First-principles data

LDA gives rhombohedral ordered Hg0.2Zn0.8S (R3m) (remark: doubtful: it includes the strain energy of another functional's geometry) an E_f of -0.78 eV atom⁻¹.
SevenNet-l3i5 (machine-learned potential) predicts that Ti2NO (R-3m) has an E_f of -2.15 eV atom⁻¹.